Calculated properties

Q: What does DFT-LDA give for cubic rocksalt (B1) Al₀.₈₃Sc₀.₁₇N with 4.17% indium substitution on the cation sublattice (zero stress, one Al₃₈Sc₈In₂N₄₈ special quasirandom structure (SQS)) (remark: not checked against measurements)?
A: The unit-cell dimension a is 4.128 Å.

Q: What does ωB97M-V//ωB97X-D3(BJ) give for gaseous W(OMe) (name: methoxotungsten) (remark: a ground state's spin is unsure)?
A: The W 6s contribution to the orbital from which the electron is removed in vertical ionisation is 85 %, the W 5d contribution to the orbital from which the electron is removed in vertical ionisation is 11 % and the hole-orbital RMS radius (vertical ionisation) is 1.9 Å.

Q: What does RPBE ΔSCF on r2SCAN+rVV10 geometries give for a C atom (bonded to N and 2 C; C-N 1.30 Å, C-C 1.43 to 1.51 Å) of gaseous N,N'-dimethyl-2,4-pentanediimine (enamine) (Hnacnac) (isolated, in vacuum)?
A: The carbon 1s ionisation energy referred to the vacuum level and calibrated against one measured line is 290.56 eV and the shift in C 1s core ionisation energy relative to carbon attached to 4 H in CH₄ gas is -0.28 eV.

Q: What does r2SCAN on r2SCAN+rVV10 geometries give for a surface O atom (bonded to H and 5 Mg; donating 2 H bonds to O; 0.1 Å above the adsorbate-free surface's top heavy atom) beside reacted acetic acid (split into C2H3O2 (on Mg) and H (on O)) on bare MgO(100) surface (θ = 0.71 nm⁻²) (remark: other products may be lower)?
A: The ground-state QTAIM charge of O is -1.58 e and the Bader charge on core-ionised O, counting the hole's positive charge is -0.95 e.

Q: What does transition-state theory on rev-vdW-DF2//r2SCAN+rVV10 give for the etch step (*O)2SiF2 + CH2F2(g) → (*O)SiF3 + *OCH2F (CH2F2 breaking the Si-O back bond; once the site has reacted with 1 HF) on a-SiO₂ surface with OH coverage of 4.1 nm⁻² (fourfold-coordinated Si, initially 1.57/1.58 Å from its F neighbors and 1.60/1.61 Å from its O neighbors, 1.61 Å bond dissociates, 1.45 nm² simulation cell) (remark: r2SCAN+rVV10 missed its lab check on barriers; one patch of a glass that a learned potential made; one site of one small amorphous model; the surface is metastable, as it has a lower form)?
A: The decadic logarithm of the barrier-crossing frequency per vacant site in s⁻¹ from the gas at 1 Torr and 25 °C is -29.3, the decadic logarithm of the barrier-crossing frequency per vacant site in s⁻¹ from the gas at 1 Torr and 250 °C is -16.2, the decadic logarithm of the barrier-crossing frequency per vacant site in s⁻¹ from the gas at 1 Torr and 600 °C is -9.0, the log10(k/s⁻¹) for barrier crossing from the adsorbed state at 25 °C is -25.6, the log10(k/s⁻¹) for barrier crossing from the adsorbed state at 250 °C is -9.7 and the log10(k/s⁻¹) for barrier crossing from the adsorbed state at 600 °C is -1.2.

Task: estimate the r2SCAN meta-GGA result for the C(Si)-P(Si) complex in beta-Si₃N₄ (space group P6₃/m) (charge -3, C1 symmetry, local vibrational mode: the 5th highest of 5 found about its light atoms, in a phonon gap) (remark: the defect has a further local mode, which wasn't calculated; further local modes may be missing; may lie within the host's longitudinal optical band).
Answer: fraction of the mode's kinetic energy on one N atom 1.50 Å from the defect C atom 0.23, fractional contribution to the mode kinetic energy from a Si neighbour 1.91 Å away from the C of the defect 0.13, fraction of the mode's kinetic energy localized on the defect's C atom 0.10, fraction of the mode's kinetic energy on one N atom 1.54 Å from the defect C atom 0.09, fractional contribution to the mode kinetic energy from a N atom in the neighbourhood of the defect 0.04 and fractional contribution to the mode kinetic energy from a Si atom in the neighbourhood of the defect 0.03

Q: What does r2SCAN meta-GGA give for P on Hf's site in monoclinic HfO2 (space group P21/c) (in its lowest form at each charge) (remark: not checked against measurements)?
A: The lowest eigenvalue of the elastic dipole tensor in charge state +1, with the Fermi level at the VBM (positive for lattice expansion) is -12.6 eV, the intermediate principal value of the force dipole tensor (elastic dipole, positive for dilation of the crystal) in the +1 charge state, EF at the valence band top is 6.9 eV and the largest principal value of the elastic dipole tensor in charge state +1 with the Fermi level at the VBM (positive for lattice expansion) is 12.9 eV.

Q: What does ωB97M-V//ωB97X-D3(BJ) give for loss of NH₂⁺ from gaseous GeH₂(NH₂)₂⁺ to leave neutral GeH₂(NH₂) (remark: not checked against measurements)?
A: The reaction energy for dissociation at 0 K is 5.97 eV.